[r2SCAN+D4] CO2 (P42/mnm, No. 136), relaxed from P41212: energy relative to the Pa-3 structure = 8.78 meV/atom
[GGA-PBEsol] Ta3NbO10 (Cm), +0.8% biaxial strain in the (001) plane: volume = 14.0 Å³/atom
[PBEsol+DMFT] FeRhCu2 (P4/mmm, No. 123): largest lasting moment of a d shell in the paramagnet = 2.724 μB, largest instantaneous moment of a d shell = 2.883 μB
[GGA-PBEsol] Au3NbS3Se (R3m): formation energy = -0.36 eV/atom